TiGeSi (C2/c, monoclinic) was studied in PBEsol, where its lattice constant a equals 4.879 Å, its lattice constant b equals 8.362 Å, its lattice constant c equals 4.952 Å, its density equals 5.606 g/cm³, its mean distance to the nearest neighbour equals 2.565 Å and its β of the conventional cell equals 119.4 °.
A sheet of SiS2 (P21/c) (3 layers) was studied in PBE+D3(BJ), where its ionization energy equals 6.44 eV.
Within r2SCAN, the (110) surface plane of AuIn$_4$ (Ccce, orthorhombic) (11.3 Å slab) is found to have a mean distance to the nearest neighbour of 2.804 Å, a distance between the film's outermost nuclei of 10.38 Å and a shortest distance between two atoms of 2.755 Å.
Within PBE, wurtzite GaSb is found to have a volume of 29.9 Å³ per atom.
GaPN$_2$O (Cm, monoclinic) was studied in PBEsol, where its lattice constant a equals 5.346 Å, its lattice constant b equals 8.782 Å, its lattice constant c equals 5.045 Å, its density equals 4.060 g/cm³, its mean distance to the nearest neighbour equals 1.653 Å and its β of the conventional cell equals 91.31 °.
Within PW91, the (001) surface of PdCu3As2 (P-4m2) (17.7 Å film) is found to have a work function of 4.64 eV.
The (100) surface plane of ZrSiTe (P4/nmm, tetragonal) (5.5 Å slab) was studied in rSCAN (remark: doubtful: it includes the strain energy of another functional's geometry), where its surface energy equals 1.52 J/m².
The (100) surface plane of ordered Ga$_{0.8}$Al$_{0.2}$P (I$\bar{4}$, tetragonal) (17.4 Å slab) was studied in PBE+D3, where its ionization energy equals 4.51 eV.
Within PET-OMAD-S (machine-learned potential), ordered Hf$_{0.5}$Zr$_{0.5}$N (P$\bar{6}$m2, hexagonal) is found to have an elastic constant C44 of 140.3 GPa, a Poisson's ratio (Hill average) of 0.239, a longitudinal speed of sound in a polycrystal of 6.371 km/s, a transverse speed of sound in a polycrystal of 3.732 km/s and an elastic Debye temperature of 545.3 K.
Within LDA, CaI$_2$ (Pnnm, orthorhombic) is found to have a volume of 38.0 Å³ per atom.
A beryllium-on-boron substitution in Li$_3$BS$_3$ (Pnma, orthorhombic) (1 out of 4) was studied in PBEsol, where its substitution energy equals 0.66 eV.
Within r2SCAN, La2ScAlO6 (R-3) (remark: doubtful: it includes the strain energy of another functional's geometry) is found to have a formation energy of -3.76 eV per atom.
A phosphorus-on-sulfur substitution (next to 3 W) in NbWS$_4$ (P$\bar{6}$m2, hexagonal) (dopant: P, 2.78%) was studied in PBE+D3(BJ) (remark: doubtful), where its density of states within about 0.4 eV of the Fermi level equals 0.409 states/eV per atom.
The (101) surface plane of ThCr2Si2-type LaCo$_2$P$_2$ (3.5 Å slab) was studied in PBEsol, where its magnetic moment equals 0.14 μB per atom.
Within PBE, a neutral interstitial hydrogen atom in diamond cubic Si (Fd$\bar{3}$m, cubic) (32 atoms per supercell) is found to have a calculated widest gap near the Fermi level of 0.356 eV and a calculated gap between filled and empty levels of 0.000 eV. Experiment gives undoped Si (adamantine, Fd-3m) a band gap of 1.12 eV (300 K).
The neutral selenium vacancy (site 2 of 3) in Bi$_2$Se$_3$ (Pnma, orthorhombic) (40 atoms per supercell) was studied in PBE+D3(BJ), where its mean outward shift of the defect site's first shell of neighbours equals -0.096 Å and its largest shift of a host atom equals 0.277 Å.
Ca substituting for Na in NaLiTaNbO6 (R3) (1 in 4) was studied in PBE (remark: doubtful), where its net spin moment of the cell equals 0.224 μB and its largest spin moment on one atom equals 0.034 μB.
ordered HfSn$_{0.5}$Ge$_{0.5}$O$_4$ (Immm, orthorhombic) was studied in r2SCAN, where its formation energy equals -2.75 eV per atom.
The (0001) surface of α-quartz GeO2 (P3221) (7.6 Å film) was studied in HSE06@PBE, where its electron affinity equals 5.06 eV.
TaWMo (P3m1, trigonal) was studied in PBE, where its density of states within about 0.2 eV of the Fermi level equals 0.477 states/eV per atom and its mean Fermi velocity equals 7.135 10⁵ m/s.
K$_4$PtPd (R$\bar{3}$m, rhombohedral) was studied in PET-MAD-S 1.6 (machine-learned potential), where its formation energy equals 0.03 eV per atom.
A sheet of WMoTe4 (Cm) (2 layers) was studied in PBE+D3(BJ), where its calculated band gap equals 0.96 eV.
Within PBE, MgTiB$_4$ (Immm, orthorhombic) is found to have an energy of mixing from MgB2 and TiB2 in the P6/mmm structure of 73.40 meV/atom, a Poisson's ratio (Hill average) of 0.145, a longitudinal speed of sound in a polycrystal of 11.17 km/s, a transverse speed of sound in a polycrystal of 7.197 km/s and an elastic Debye temperature of 1130 K.
Fe$_3$CoNi$_8$ (Pmmm, orthorhombic) was studied in EAM (force field), where its bulk modulus equals 160 GPa.
Within PBE, the (100) surface plane of GeSe$_2$ (Fdd2, orthorhombic) (6.9 Å slab) is found to have a mean distance to the nearest neighbour of 2.353 Å, a distance between the film's outermost nuclei of 6.163 Å and a shortest distance between two atoms of 2.288 Å.
Sc$_6$B$_2$TlSn (Fm$\bar{3}$m, cubic) was studied in r2SCAN, where its volume equals 20.3 Å³ per atom.
Within PET-OMat-S (machine-learned potential), a cadmium-on-aluminum substitution in Al$_3$Zn (Pm$\bar{3}$m, cubic) (1 out of 24) is found to have a substitution energy of 0.39 eV.
The (001) surface plane of C11b NbSi$_2$ (I4/mmm, tetragonal) (8.2 Å slab) was studied in PBE, where its density of states within about 0.2 eV of the Fermi level equals 0.370 states/eV per atom.
The (0001) surface plane of beta-Ge$_3$N$_4$ (P6$_3$/m, hexagonal) (7.7 Å slab) was studied in PET-OMat-S (machine-learned potential), where its surface energy equals 1.95 J/m².
The (100) surface plane of LiFeAs (P4/nmm, tetragonal) (3.7 Å slab) was studied in PBEsol (remark: doubtful), where its density of states within about 0.2 eV of the Fermi level equals 1.269 states/eV per atom.
Within WC, a neutral tantalum-on-niobium antisite defect in ordered LiTa$_{0.5}$Nb$_{0.5}$O$_3$ (R3, rhombohedral) (relative to the pure elements, supercell of 40 atoms) (remark: doubtful: it includes the strain energy of another functional's geometry) is found to have a formation energy of -0.81 eV.
Within r2SCAN+SOC, Bi substituting for Zn in ZnSnO3 (C2/m) (1 in 6) is found to have a calculated widest gap near the Fermi level of 2.029 eV and a calculated gap between filled and empty levels of 0.000 eV. When ZnSnO3 (phase not stated) is measured, the band gap is 3.5 eV (1e+20 carriers per cm³).